Computed values

Task: estimate the r2SCAN+U+rVV10 result for monoclinic Bi3FeO7 (space group #4).
Answer: density ρ 8.74 g cm⁻³ and E_hull (compound itself excluded from the hull) 63 meV per atom

Q: What does r2SCAN give for the (10-12) anti-NiAs-type rhodium monoboride surface?
A: The surface energy σ is 1.97 J/m2.

Q: What does r2SCAN give for Ag32Cu15Ge2O4(PO4)15 (space group P1)?
A: The mean atomic volume is 12.9 A^3/atom.

Task: estimate the r2SCAN+rVV10 result for orthorhombic CdZn3As2Cl2 (space group #26).
Answer: magnetic moment per atom 0.00 μ_B/atom